Calculated properties

We ran r2SCAN+U+rVV10 on Mn$_{2}$ZrF$_{8}$·6H$_{2}$O (space group C2/c) and found that its net magnetic moment μ is 0.00 μB per atom.
When Bi3FeO7 (space group P21) is calculated with r2SCAN+U, the net magnetic moment μ is 0.00 μB per atom.
We ran r²SCAN on Hf$_{2}$Si (dihafnium silicide) (space group I4/mcm) and found that its net magnetic moment μ is 0.00 μB per atom.
When Hf$_{3}$SiO$_{8}$ (space group P$\bar{4}$3m) is calculated with r2SCAN0, the net magnetic moment μ is 0.00 μB per atom.
When Ta$_{3}$Pd$_{7}$Au$_{2}$ (space group I4/mmm) is calculated with r²SCAN, the net magnetic moment μ is 0.00 μB per atom.
When NdRuBr (space group C2/m) is calculated with vdW-DF-cx (remark: 4f moments left out), the net magnetic moment μ is 0.00 μB per atom.
We ran r²SCAN on Ta3SiC (space group Cmcm) and found that its net magnetic moment μ is 0.00 μB per atom.
When Cu$_{2}$Al$_{2}$Se$_{3}$S (space group C2) is calculated with r2SCANh, the net magnetic moment μ is 0.00 μB per atom.
We ran r²SCAN on Mn$_{3}$GaC (space group Pm$\bar{3}$m) and found that its net magnetic moment μ is 0.00 μB per atom. Experiment gives it a saturation moment per atom of 0.852 μB (cubic perovskite, ferromagnetic cubic phase).
We ran GGA-PBEsol on W2CoB2 (space group Immm) and found that its net magnetic moment μ is 0.00 μB per atom.
We ran r2SCAN+U on CrTaO$_{4}$ (chromium tantalate) (space group I4$_{1}$md) and found that its net magnetic moment μ is 0.00 μB per atom.
We ran r²SCAN on NaPt$_{3}$O$_{6}$ (space group Cmmm) (remark: the magnetic order is undecided) and found that its net magnetic moment μ is 0.06 μB per atom.